DFT results

| Compound | Theory | Remark | Adsorption energy from the free atom, once it has entered or rearranged the surface [eV] |
|---|---|---|---|
| a single N adatom on monolayer 1T-PtS2 | r2SCAN+rVV10 | not checked against measurements; one such structure, met by chance | -2.270 |
| single Ru atom adsorbed on the Ir(111) surface at 1/4 ML O coverage | r2SCAN+rVV10 | this method missed its lab check on metal adatoms; a lower site may have been missed; the added element's arrangement is assumed; one such structure, met by chance | -5.907 |